1. Ti2TlC in P63/mmc, r2SCAN structure: LAK product ρλ of resistivity and mean free path (constant mean free path, along a) 15.2 ×10⁻¹⁶ Ω m², product ρλ of resistivity and mean free path (constant mean free path, along c) 71.5 ×10⁻¹⁶ Ω m², product ρλ of resistivity and mean free path (constant mean free path, from the conductivity's mean over directions) 20.6 ×10⁻¹⁶ Ω m²
2. RhSi in Pnma, free-standing 0.31 nm thick (010) film, 2 atomic layers, 300 K, current along [100]: RPBE on rescaled r²SCAN geometries (remark: not checked against measurements; very sensitive to the Fermi level) ballistic conductance per width (Fermi level shifted by -0.2 eV) 2.52 G₀/nm, ballistic conductance per width (Fermi level shifted by -0.1 eV) 2.42 G₀/nm, ballistic conductance per width (Fermi level shifted by +0.1 eV) 1.57 G₀/nm, ballistic conductance per width (Fermi level shifted by +0.2 eV) 2.19 G₀/nm
3. the gas-phase dissociative ionization e⁻ + TeOBr2 → TeBr2⁺ + O + 2 e⁻: PBE0-D3(BJ)//ωB97X-D3(BJ) (remark: not checked against measurements) thermochemical threshold energy at 0 K 11.95 eV
4. CNH* → NH* + C* on Co/Si-terminated CoSi2(110): harmonic transition-state theory on r²SCAN+rVV10//rev-vdW-DF2 (remark: the same calculation in rev-vdW-DF2 missed its lab check on barriers) log10 of the forward rate constant in s⁻¹ (200 °C) -0.2, log10 of the forward rate constant in s⁻¹ (300 °C) 1.7, log10 of the forward rate constant in s⁻¹ (400 °C) 3.0, log10 of the backward rate constant in s⁻¹ (300 °C, per site at unit coverages) -3.0